First-principles data

r2SCAN, for the best-conducting or the mean polarisation predicts that Sc$_{6}$S$_{5}$ (C2/m) (remark: above a zero of ε1 at 3.44 eV that is too damped to count) has a ħω_p of the lowest plasmon (most conductive polarisation or polarisation average) of 12.79 eV.